DFT results

* MgCuF4 (Cmmm): DFT (PBE) V/N 11.6 Å^3/atom